We ran DFT (PBEsol) on a substitutional Ge impurity at the Si site (GeSi) in MoSi₂ (I4/mmm) (remark: not checked against measurements) and found that its formation energy relative to that of Ge's most stable site (extreme Mo-rich limit, where a native defect costs no energy) is 0.00 eV, its formation energy relative to that of Ge's most stable site (extreme Si-rich limit, where a native defect costs no energy) is 0.00 eV and its formation energy relative to that of Ge's most stable site (chemical potentials midway between their two extremes) is 0.00 eV.